crystal; symmetry; theory; result
YScTl2Se4; P2/m; DFT-r2SCAN; "reciprocal of the direction-averaged inverse hole effective mass 0.267 m_e; Voigt–Reuss–Hill shear modulus 26.60 GPa; E_VRH 66.77 GPa; VRH Poisson's ratio 0.255; isotropic aggregate V_P 3.546 km/s"
LiAgIn2Se4; I-4, no. 82; r²SCAN+D3(BJ); reciprocal of the direction-averaged inverse hole effective mass 0.485 m_e